[PBE] rhombohedral aluminum carbide (101̄1), d_slab = 5.8 Å: E_vac − E_VBM = 4.27 eV
[HSE06@PBE] monoclinic lithium metaborate (010), d_slab = 8.7 Å: E_vac − E_VBM = 7.78 eV
[PBEsol] ordered Sn₀.₂₅Si₀.₇₅ (010) (space group Fmm2), d_slab = 19.2 Å, hydrogen termination: E_vac − E_VBM = 4.27 eV
[PBE] SnPbSSe (112̄0) (space group R3m), d_slab = 8.4 Å: E_vac − E_VBM = 4.45 eV
[PBE] Al2AsSb (space group R3m), (11-20) surface, 8.5 Å film: E_vac − E_VBM = 5.06 eV
[PBE+D3(BJ)] wurtzite indium arsenide (112̄0), d_slab = 6.5 Å: E_vac − E_VBM = 5.11 eV; vs measured: InAs (F-43m): ionisation energy = 5.42 eV
[r2SCAN+D3(BJ)-ATM] Hg2ZnS2Se (space group P3m1), (11-20) surface, 6.2 Å film: E_vac − E_VBM = 5.91 eV
[WC] ordered Mg₀.₅Cd₀.₂₅Zn₀.₂₅O (010) (space group Cm), d_slab = 6.7 Å: E_vac − E_VBM = 5.56 eV
[HSE06@PBE] Mg2Zn4S3Te3 (space group Cm), (010) surface, 12.4 Å film: E_vac − E_VBM = 5.95 eV
[LAK] indium nitride, thin film exposing the (110) face, approximately 11 Å thick, with Ga on the outermost In sites: E_vac − E_VBM = 5.78 eV
[PBE] ilmenite magnesium titanate (0001), d_slab = 18.5 Å: E_vac − E_VBM = 5.90 eV
[HSE06] Ge3Si (space group P3m1), (11-20) surface, 5.9 Å film, hydrogen-capped: E_vac − E_VBM = 5.46 eV
[r2SCAN+D3(BJ)-ATM] Sb₄As₃Br₃ (space group C2/m), 2D sheet, 2-layer-thick film: E_vac − E_VBM = 5.00 eV
[r2SCAN+D3(BJ)] skippenite (Bi₂Se₂Te) (space group R3̄m), 2D sheet, 3-layer-thick film: E_vac − E_VBM = 5.65 eV
[PW91] AlPN₂ (space group C2/m), 2D sheet, layer count 1: E_vac − E_VBM = 5.94 eV
[LDA] Te₁₁Se (001) (space group C2), d_slab = 5.9 Å: E_vac − E_VBM = 5.53 eV
[HSE06@PBE] Ge₃STe₂ (010) (space group Cm), d_slab = 4.0 Å: E_vac − E_VBM = 4.90 eV
[PBEsol] rock-salt PbTe (space group Fm-3m), (110) surface, 9.2 Å film: E_vac − E_VBM = 4.73 eV; vs measured: PbTe (Fm-3m): ionisation energy = 5 eV (photoemission threshold)
[PBE] ordered W₀.₅Mo₀.₅Se₀.₇₅S₀.₂₅Te, 2D sheet (remark: doubtful): E_vac − E_VBM = 5.52 eV
[r2SCAN] Ba2PtH6 (space group Cmce), (110) surface, 8.2 Å film: E_vac − E_VBM = 3.83 eV
[PBEsol+D3] ordered In₀.₅Ga₀.₅As₀.₅Sb₀.₅ (112̄0) (space group R3m), d_slab = 4.4 Å: E_vac − E_VBM = 4.98 eV
[HSE06@PBE] 2H-molybdenum ditelluride (space group P6₃/mmc), 2D sheet, layer count 1: E_vac − E_VBM = 4.94 eV; vs measured: MoTe2 (P63/mmc): ionisation energy = 4.9 eV ((0001) face, photoemission)
[HSE06@PBE] CdO, (10-10) film, about 12 Å thick: E_vac − E_VBM = 6.64 eV
[r2SCAN] 3R-CuLaO₂ (112̄0), d_slab = 5.8 Å: E_vac − E_VBM = 3.34 eV